With DD-PBE0 on HSE06 geometries, we obtain for a V(Ga) center in alpha-GaN (charge 0, spin 3/2, about C3v symmetry, nucleus: Ga with 4 N at 1.91 to 1.97 Å, 1.91 Å from the atom with the most spin, mean of 3 alike) (remark: the isotropic part lacks core polarization) a gallium-69 contact hyperfine constant of -26.2 MHz and a b(⁶⁹Ga) (axial hf term, A∥ = a + 2b) of 0.39 MHz.